Simulation summary

Rb2TeBr2Cl4 [I4/m] | r2SCAN+rVV10 shifted to the HSE06 gap | refractive index at long wavelengths: 2.06 | electronic permittivity: 4.23 | refractive index at 589 nm: 2.19 | birefringence at long wavelengths: 0.157 | birefringence at 589 nm: 0.241 | Abbe number: 8.9